Calculated properties

Within derived from HSE06, and from the study of doping limits (r2SCAN+rVV10, against HSE06's band edges), CsRb2Ag3Sb2 [R-3m] is found to have an energy difference between the n-type and p-type doping limits of 2.28 eV. Within derived from HSE06, and from the study of doping limits (r2SCAN, against HSE06's band edges), TlLa15O24 [R-3] is found to have an energy difference between the n-type and p-type doping limits of 1.08 eV. Cu3Al15TeS23 [P1] was studied in derived from HSE06, and from the study of doping limits (r2SCAN+rVV10, against HSE06's band edges), where its energy difference between the n-type and p-type doping limits equals 1.21 eV. Within derived from HSE06, and from the study of doping limits (r2SCAN, against HSE06's band edges), MgZnPtO4 [Imma] is found to have an energy difference between the n-type and p-type doping limits of 1.57 eV. Within derived from HSE06, and from the study of doping limits (r2SCAN+rVV10, against HSE06's band edges), CaTbAlTe4 [Pnma] is found to have an energy difference between the n-type and p-type doping limits of 0.55 eV. Mg5InGa6Al3Te20 [C2] was studied in derived from HSE06, and from the study of doping limits (r2SCAN, against HSE06's band edges), where its energy difference between the n-type and p-type doping limits equals 0.77 eV. Within derived from HSE06, and from the study of doping limits (r2SCAN+rVV10, against HSE06's band edges), Li2CdAl4Te8 [C2] is found to have an energy difference between the n-type and p-type doping limits of 0.79 eV. YScN2 [R-3m] was studied in derived from HSE06, and from the study of doping limits (r2SCAN, against HSE06's band edges), where its energy difference between the n-type and p-type doping limits equals 3.14 eV.